According to vdW-DF-cx, tetragonal Hf2 Ir2 La1 (I4/mmm) has a DOS within ~0.4 eV of E_F of 0.786 states/eV per atom. According to hybrid DFT (HSE06), As_Si in β-WSi2 (on 1 of 18 sublattice sites) has an energy of substitution of 2.07 eV. At the DFT (LDA) level, orthorhombic Cs1 H4 Pd2 Rb3 (Amm2) shows a V/N of 21.9 Å³/atom. According to DFT (PBEsol), WMo2Co2 (I4mm) has a V/N of 13.4 Å³/atom. According to DFT (r2SCAN), monoclinic Co2 Ge8 Ni1 Pd1 (C2) has an average nearest-neighbor distance around Co (CN = 9) of 2.483 Å and an average nearest-neighbor distance around Pd (CN = 9) of 2.592 Å. According to DFT (PBEsol), a neutral Na vacancy in NaTaN2 (I-42d) (32-atom cell) has a net spin magnetization integrated over the cell of 0.999 μ_B and a largest local spin magnetic moment μ_spin of 0.104 μ_B. At the DFT (r2SCAN) level, the (110) tetragonal Nb1 Ni1 surface (P4/mmm) (3.8 Å thick layer) shows a DOS within ~0.2 eV of E_F of 1.079 states/eV per atom. At the DFT (r2SCAN) level, the (10-10) hexagonal Pd1 Te2 Zr6 surface (P-62m) (20.0 Å thick layer) shows an E_surf of 1.35 J m⁻². At the vdW-DF3-opt1 level, the (100) surface of Sn2Si3C2Ge3 (I-4m2) (7.5 Å film) (remark: doubtful: the cells may differ in a second way, such as a distortion that only some of them made, so their differences needn't come from the stated change) shows a work function φ of 4.87 eV. At the DFT (r2SCAN) level, the (001) orthorhombic Ga2 Pt1 Zr1 surface (Pnma) (14.8 Å thick layer) shows a ⟨d_NN⟩ of 2.617 Å, a distance between the top and bottom atomic planes of the slab of 13.69 Å and a minimum nearest-neighbour distance of 2.524 Å. At the EV93 level, the (101) tetragonal Br4 Cl2 Se1 Tl2 surface (I4/m) (17.4 Å thick layer) shows an electron affinity χ of 4.11 eV. According to hybrid DFT (HSE06), Zn_Sn in rhombohedral Au3 Sc4 Sn1 (R-3m) (on 1 of 4 sublattice sites) has a DOS within ~0.4 eV of E_F of 0.491 states/eV per atom. At the DFT (PBEsol) level, F_O (site 4 of 8) in monoclinic Al1 La1 O8 Ta2 (Cm) (x_F = 12.5%) (remark: doubtful) shows a net spin magnetization integrated over the cell of 0.333 μ_B and a largest local spin magnetic moment μ_spin of 0.092 μ_B. At the PET-OMAD-S (machine-learned potential) level, V_P⁰ in a sheet of P1 Si1 (64-atom supercell, P-rich conditions) shows a ΔE_f of 2.14 eV. At the SG4 level, the (10-11) rhombohedral Ag1 Cu8 surface (R-3) (15.1 Å thick layer) (remark: doubtful: it includes the strain energy of another functional's geometry) shows an E_surf of 1.92 J m⁻². At the r2SCAN+rVV10 level, the (110) cubic Nb1 Ni2 Sn1 surface (Fm-3m) (13.0 Å thick layer) shows a DOS within ~0.2 eV of E_F of 0.537 states/eV per atom.